First-principles data

When an O vacancy with added N near the interface of amorphous Al2O3 on amorphous InGaZnO4 (2.4 Å into the amorphous InGaZnO4 from interface 1) is calculated with HISS (remark: one site in one model; a nearby site is lower; a lower state of another sort isn't counted; a lower structure may be missing; includes a wider rearrangement of the stack; not checked against measurements), the energy of reaction for passivation, atoms referenced to N2 molecules, Fermi energy at midgap of a-InGaZnO4 (negative = exothermic) is -1.50 eV and the reaction energy of passivation by NH3 with release of 3/2 H2, Fermi level at midgap of amorphous InGaZnO4 (negative = exothermic) is -0.28 eV.

We ran DFT (r2SCAN) on V_O with added N near the a-Al2O3/a-In3GaZn2O8 interface (distance from interface 1 into the amorphous In3GaZn2O8: 2.6 Å) (remark: one site in one model; the defect moves or rebonds away from this site; a lower structure may be missing; includes a wider rearrangement of the stack; an unsure charge correction; not checked against measurements) and found that its energy of reaction for passivation, atoms referenced to N2 molecules, Fermi energy at midgap of a-In3GaZn2O8 (negative = exothermic) is 1.10 eV and its reaction energy of passivation by NH3 with release of 3/2 H2, Fermi level at midgap of amorphous In3GaZn2O8 (negative = exothermic) is 2.09 eV.

We ran HISS on a near-interface V_O–N defect in the m-HfO2(001)/a-SiO2 stack (0.5 Å from interface 2 in m-HfO2) (remark: one site in one model; includes a wider rearrangement of the stack; not checked against measurements) and found that its passivation reaction energy (negative if exothermic) exchanging atoms with N2 molecules (Fermi level at mid-gap of monoclinic HfO2) is -0.45 eV and its passivation reaction energy (negative if exothermic) from NH3, releasing 3/2 H2 (Fermi level at mid-gap of monoclinic HfO2) is 0.78 eV.

When an O vacancy with added N near the interface of amorphous SiO2 on amorphous InGaZnO4 (0.3 Å into the amorphous SiO2 from interface 1) is calculated with HISS (remark: one site in one model; a nearby site is lower; a lower state of another sort isn't counted; the passivant doesn't stay bonded at the defect; includes a wider rearrangement of the stack; an unsure charge correction; its depth differs with its charge; not checked against measurements), the energy of reaction for passivation, atoms referenced to N2 molecules, Fermi energy at midgap of a-InGaZnO4 (negative = exothermic) is 0.26 eV and the reaction energy of passivation by NH3 with release of 3/2 H2, Fermi level at midgap of amorphous InGaZnO4 (negative = exothermic) is 1.49 eV.

We ran hybrid DFT (HSE06) on V_O with added N near the a-HfO2/a-InGa3Zn2O8 interface (distance from interface 1 into the amorphous HfO2: 0.2 Å) (remark: one site in one model; includes a wider rearrangement of the stack; a lower structure may be missing; not checked against measurements) and found that its energy of reaction for passivation, atoms referenced to N2 molecules, Fermi energy at midgap of a-InGa3Zn2O8 (negative = exothermic) is -0.93 eV and its reaction energy of passivation by NH3 with release of 3/2 H2, Fermi level at midgap of amorphous InGa3Zn2O8 (negative = exothermic) is 0.18 eV.